Calculated properties

monoclinic Co2Rh3Ir4 [C2/m, #12]; r²SCAN; heat of formation 0.03 eV per atom
orthorhombic Cs3PO3F2 [Fmm2, #42]; r²SCAN; splitting of the top two valence bands 0.04 eV
Ba2CuGa3Al4 [P-4m2]; r²SCAN; color coordinate L* 80; a* 0.00; CIE 1976 b* coordinate -1; CIELAB chroma 1
Sr2CaNpO6 [P21/c]; r2SCAN shifted to the HSE06 gap; direct absorption onset at α = 1 μm⁻¹ 5.34 eV; calculated E_onset − E_g 1.10 eV; direct absorption onset at α = 10 μm⁻¹ 5.43 eV; absorption coefficient at 589 nm from direct transitions 0.00 per μm; ideal solar cell efficiency for a 0.5 μm thick absorber with direct absorption only 0.0 %
tetragonal Sc5Mo2 [I4/mmm, #139]; r²SCAN; per-atom electron population of the occupied Sc(3d) states 1.8; occupied Sc 3d band center relative to the Fermi level -1.05 eV; per-atom electron population of the occupied Mo(4d) states 5.4; occupied Mo 4d band center relative to the Fermi level -2.05 eV
tetragonal V4W3Mo4 [I4/mmm, #139]; r²SCAN (remark: metallic, and in good metals electrons carry most of the heat); B/G 2.62; compressional wave velocity 5.77 km s⁻¹; transverse sound velocity 2.90 km s⁻¹; average sound speed v_avg 3.25 km s⁻¹; characteristic Debye temperature Θ 395 K; minimum lattice thermal conductivity 1.1 W/mK
hexagonal Mg3Ag [P63/mmc, #194]; r²SCAN; average net Bader charge per Mg atom 1.29 e; average net Bader charge per Ag atom -3.86 e
monoclinic CdZnO2 [Cm, #8]; r²SCAN; energy above the convex hull 85 meV atom⁻¹; cohesive energy (E_coh) 3.42 eV per atom; volumetric mass density 6.70 g cm⁻³